Calculated properties

formula, symmetry, case, theory, EA [eV]
lithium metaarsenate (LiAsO₃), #15, "(100) slab, terminated by half a layer of Li over O, from the bulk band edges", DFT-r2SCAN, 2.5
GdBiO₄ (001) surface, #14, "terminated by O over GdO, from the bulk band edges", DFT-HSE06, 5.0